Simulation summary

r2SCAN, against HSE06's band edges run on Y2HgO4 (space group P-3m1), Ca replacing Y finished: dopant acceptor level above the VBM = 1.23 eV, depth of the deepest CTL from the closest band edge = 1.23 eV